DFT results

Calculations on the (Y_{Hf}–V_{O}) defect complex in ferroelectric orthorhombic hafnium dioxide (charge 0, spin 1/2, on the O site with 3 Hf at a mean 2.10 Å, about C1 symmetry, nucleus: Hf with 6 O at 2.03 to 2.20 Å, with the most spin) with hybrid DFT (HSE06) (remark: hardly checked against measurements for such a metal; the electron may be partly the host's own; the orbital term is left out, and may be large; the isotropic part lacks core polarization) yield an A_iso(¹⁷⁷Hf) of 142 MHz and a ¹⁷⁷Hf anisotropic hyperfine parameter b (A∥ = a + 2b) of 10.8 MHz.